Calculated properties

Q: What does DFT-PBE give for TiSiC2 in Cm (at 6 GPa)?
A: The harmonic average of the effective mass of holes over crystal directions is 0.796 m0.

Q: What does DFT-PBE give for GeZr2O6 in C2 (+1% uniaxial strain along [001]) (remark: doubtful)?
A: The harmonic average of the effective mass of holes over crystal directions is 3.758 m0.

Task: estimate the DFT (LDA) result for GaY2N3 in P3m1.
Answer: harmonic average of the effective mass of holes over crystal directions 2.261 m0

Task: estimate the r2SCAN+rVV10 result for Ga4TeSeS2 in P3m1.
Answer: harmonic average of the effective mass of holes over crystal directions 0.268 m0

Task: estimate the DFT-PBE result for Hf3SiO8 in C2/m.
Answer: harmonic average of the effective mass of holes over crystal directions 2.375 m0

Q: What does DFT-PBEsol give for PdSeO4 in C2/c (+1.2% shear strain between [100] and [010])?
A: The harmonic average of the effective mass of holes over crystal directions is 2.389 m0, the strain energy is 0.136 meV per atom and the shear stress σ_s is 0.236 GPa.

Q: What does DFT (r2SCAN) give for Ge2ZrSiO6 in P4/mmm (on the lattice of Ge2ZrTiO6) (remark: doubtful)?
A: The harmonic average of the effective mass of holes over crystal directions is 1.605 m0.

Q: What does PBE+D3(BJ) give for RbAlPBr in Cc (+1.5% biaxial strain in the (100) plane, other dimensions held)?
A: The harmonic average of the effective mass of holes over crystal directions is 2.169 m0, the strain energy is 1.668 meV per atom and the average in-plane stress (σ_xx + σ_yy)/2 (tensile > 0) is 0.594 GPa.

Q: What does DFT (r2SCAN) give for HfGeN2 in C2/m (remark: doubtful)?
A: The harmonic average of the effective mass of holes over crystal directions is 0.267 m0.

Task: estimate the rev-vdW-DF2 result for PtBrCl in Cc (remark: doubtful).
Answer: harmonic average of the effective mass of holes over crystal directions 1.721 m0

Q: What does DFT-PBEsol give for InGaAl2O6 in Cm (+1.5% biaxial strain in the (010) plane)?
A: The harmonic average of the effective mass of holes over crystal directions is 3.402 m0, the strain energy is 4.521 meV per atom and the average in-plane stress (σ_xx + σ_yy)/2 (tensile > 0) is 4.815 GPa.

Q: What does r2SCAN+rVV10 give for h-boron nitride in P63/mmc (+2% uniaxial strain along [1-100], other dimensions held) (remark: doubtful)?
A: The harmonic average of the effective mass of holes over crystal directions is 1.001 m0.

Q: What does revPBE give for BaAg2SnS4 in I222?
A: The harmonic average of the effective mass of holes over crystal directions is 0.493 m0.

Task: estimate the DFT-PBEsol result for Al6AsSb5 in Cm.
Answer: harmonic average of the effective mass of holes over crystal directions 0.185 m0

Q: What does BLYP give for K2TaNbO6 in Pm (remark: doubtful)?
A: The harmonic average of the effective mass of holes over crystal directions is 1.504 m0.

Q: What does DFT (LDA) give for zinc metastannate in R32?
A: The harmonic average of the effective mass of holes over crystal directions is 1.780 m0.

Q: What does DFT-PBE give for Cd3Zn5S5Se3 in Cm (-0.8% uniaxial strain along [010])?
A: The harmonic average of the effective mass of holes over crystal directions is 0.363 m0, the strain energy is 0.365 meV per atom and the uniaxial stress (tension positive) is -0.523 GPa.

Q: What does DFT (r2SCAN) give for La2ScBiO6 in Fm-3m (remark: doubtful: the gap is so narrow that the bands may be inverted)?
A: The harmonic average of the effective mass of holes over crystal directions is 0.601 m0.

Q: What does PBE+rVV10L give for CdZnPt2F12 in P-1 (remark: doubtful)?
A: The harmonic average of the effective mass of holes over crystal directions is 3.590 m0.

Q: What does DFT-PBE give for GeSi4C5 in I-4 (on the lattice of SnSi4C5)?
A: The harmonic average of the effective mass of holes over crystal directions is 0.452 m0.

Q: What does GLLB-SC give for CdZnSn2O6 in R3 (-2.4% biaxial strain in the (0001) plane) (remark: doubtful)?
A: The harmonic average of the effective mass of holes over crystal directions is 2.046 m0.

Task: estimate the PBE+D3 result for PbSi4C5 in R3m (+2.4% biaxial strain in the (0001) plane, other dimensions held).
Answer: harmonic average of the effective mass of holes over crystal directions 0.623 m0, strain energy 19.68 meV per atom and average in-plane stress (σ_xx + σ_yy)/2 (tensile > 0) 10.57 GPa

Task: estimate the DFT-PBE result for AgBr in F-43m (+1.5% biaxial strain in the (001) plane, other dimensions held).
Answer: harmonic average of the effective mass of holes over crystal directions 0.607 m0, strain energy 2.307 meV per atom and average in-plane stress (σ_xx + σ_yy)/2 (tensile > 0) 0.802 GPa
Experiment gives unstrained AgBr (Fm-3m) a hole mass of 1.1 m_e.

Task: estimate the DFT-PBEsol result for silicon carbide in P3m1.
Answer: harmonic average of the effective mass of holes over crystal directions 0.567 m0
In experiments on SiC (α, P63mc), the hole mass is 1 m_e (weighted average).

Q: What does DFT-PBEsol give for LaBiSc2O6 in P4/mmm (remark: doubtful)?
A: The harmonic average of the effective mass of holes over crystal directions is 0.973 m0.

Q: What does mBJ give for rhombohedral bismuth ferrite (+2.4% biaxial strain in the (0001) plane) (remark: doubtful)?
A: The harmonic average of the effective mass of holes over crystal directions is 1.697 m0.

Task: estimate the PBE+D3(BJ) result for WMo2S6 in P3m1 (-2% uniaxial strain along [11-20]).
Answer: harmonic average of the effective mass of holes over crystal directions 0.716 m0, strain energy 5.264 meV per atom and uniaxial stress (tension positive) -4.853 GPa

Q: What does r2SCAN+rVV10 give for Mg3GaAlO6 in R3m (+1.5% uniaxial strain along [0001], other dimensions held) (remark: doubtful)?
A: The harmonic average of the effective mass of holes over crystal directions is 2.862 m0.

Task: estimate the rev-vdW-DF2 result for In3GaAl2N6 in Cm (+2.4% biaxial strain in the (001) plane).
Answer: harmonic average of the effective mass of holes over crystal directions 0.360 m0

Q: What does DFT-PBEsol give for Hf2SnSiO8 in I-4m2 (-3% biaxial strain in the (110) plane)?
A: The harmonic average of the effective mass of holes over crystal directions is 3.362 m0, the strain energy is 21.08 meV per atom and the average in-plane stress (σ_xx + σ_yy)/2 (tensile > 0) is -9.591 GPa.

Q: What does DFT (r2SCAN) give for Sc5In3N8 in Pmm2 (+1.6% uniaxial strain along [010]) (remark: doubtful)?
A: The harmonic average of the effective mass of holes over crystal directions is 0.658 m0.

Q: What does AM05 give for LaSnAlTiO6 in F-43m (remark: doubtful)?
A: The harmonic average of the effective mass of holes over crystal directions is 0.875 m0.